Crystal; Space group; Method; B0 [GPa]
TiMoTe4; Pm; r2SCAN+D4; 32